{"compound": "ZrNbZn2(010)", "space_group": "No. 38", "system": "t_film = 4.7 Å", "method": "MACE-MPA-0 (machine-learned potential)", "surface energy σ [J m-2]": 1.52}
{"compound": "AuInSn(11-20)", "space_group": "No. 166", "system": "t_film = 4.7 Å", "method": "PET-MAD-S 1.6 (machine-learned potential)", "surface energy σ [J m-2]": 0.61}
{"compound": "rhombohedral GeTe(11-20)", "system": "t_film = 10.4 Å", "method": "rSCAN", "remark": "doubtful: it includes the strain energy of another functional's geometry", "surface energy σ [J m-2]": 0.29}
{"compound": "LaPtGe(110)", "space_group": "No. 109", "system": "t_film = 6.1 Å", "method": "GGA-PBE", "surface energy σ [J m-2]": 0.97}
{"compound": "RuNiSi2(100)", "space_group": "No. 31", "system": "t_film = 4.5 Å", "method": "r²SCAN", "surface energy σ [J m-2]": 2.19}
{"compound": "Nb2VSn(010)", "space_group": "No. 40", "system": "t_film = 11.0 Å", "method": "PET-OMat-S (machine-learned potential)", "surface energy σ [J m-2]": 1.92}
{"compound": "bcc Mo(111)", "system": "t_film = 9.9 Å", "experiment": "Mo (Im-3m): mean surface energy = 2.6 J/m²", "method": "PET-OMat-S (machine-learned potential)", "surface energy σ [J m-2]": 2.99}
{"compound": "hexagonal close-packed Zn(0001)", "system": "t_film = 16.8 Å", "experiment": "surface energy = 0.575 J/m² (hcp, single crystal, (0001) face, cleavage)", "method": "PET-OMat-S (machine-learned potential)", "surface energy σ [J m-2]": 0.40}
{"compound": "YGe3(001)", "space_group": "No. 63", "system": "t_film = 9.7 Å", "method": "GGA-PBEsol", "surface energy σ [J m-2]": 1.14}
{"compound": "Li3PS4(100)", "space_group": "No. 121", "system": "t_film = 8.4 Å", "method": "DFT-LDA", "remark": "doubtful: it includes the strain energy of another functional's geometry", "surface energy σ [J m-2]": 0.66}
{"compound": "chalcopyrite LiGaSe2(110)", "system": "t_film = 4.2 Å", "method": "r²SCAN", "surface energy σ [J m-2]": 0.32}
{"compound": "IrSbS(100)", "space_group": "No. 31", "system": "t_film = 5.8 Å", "method": "PET-OMAD-S (machine-learned potential)", "surface energy σ [J m-2]": 1.43}
{"compound": "orthorhombic BaBr2(001)", "system": "t_film = 14.8 Å", "method": "GGA-PBEsol", "surface energy σ [J m-2]": 0.23}
{"compound": "Zn4S2SeTe(010)", "space_group": "No. 8", "system": "t_film = 6.1 Å", "method": "GGA-PBE", "surface energy σ [J m-2]": 0.32}
{"compound": "karrooite (MgTi2O5)", "system": "(001) surface, t_film = 10.1 Å", "method": "PET-OMAD-S (machine-learned potential)", "surface energy σ [J m-2]": 1.27}
{"compound": "HfTiTaN3(11-20)", "space_group": "No. 156", "system": "t_film = 7.7 Å", "method": "GGA-PBE", "remark": "doubtful: it includes the strain energy of another functional's geometry", "surface energy σ [J m-2]": 2.58}
{"compound": "alpha-quartz SiO2(0001)", "space_group": "No. 154", "system": "t_film = 9.1 Å", "experiment": "SiO2 (quartz, P3121): mean surface energy = 0.78 J/m² (powder)", "method": "GGA-PBEsol", "surface energy σ [J m-2]": 2.38}
{"compound": "monoclinic AlNbO4(100)", "space_group": "No. 12", "system": "t_film = 11.7 Å", "method": "GGA-PBE", "surface energy σ [J m-2]": 1.34}
{"compound": "ε-FeSi", "space_group": "P213", "system": "(001) surface, 4.4 Å film", "method": "rev-vdW-DF2", "remark": "doubtful: it includes the strain energy of another functional's geometry", "surface energy σ [J m-2]": 2.67}
{"compound": "zinc blende GaP(110)", "space_group": "No. 216", "system": "t_film = 7.7 Å", "experiment": "surface energy = 1.5 J/m² (single crystal, (110) face, indentation bend fracture)", "method": "r²SCAN", "remark": "doubtful: it includes the strain energy of another functional's geometry", "surface energy σ [J m-2]": 0.91}
{"compound": "VW2Si6(001)", "space_group": "No. 71", "system": "t_film = 4.8 Å", "method": "MACE-MPA-0 (machine-learned potential)", "surface energy σ [J m-2]": 2.36}
{"compound": "zinc-blende CdS", "space_group": "F-43m", "system": "(110) surface, 12.5 Å film", "method": "GGA-PBEsol", "surface energy σ [J m-2]": 0.42}
{"compound": "LiInTe2(11-20)", "space_group": "No. 156", "system": "t_film = 6.9 Å", "method": "PBE+D3(BJ)", "remark": "doubtful: it includes the strain energy of another functional's geometry", "surface energy σ [J m-2]": 0.39}
{"compound": "RuRh(001)", "space_group": "No. 12", "system": "t_film = 4.1 Å", "method": "r²SCAN", "surface energy σ [J m-2]": 2.67}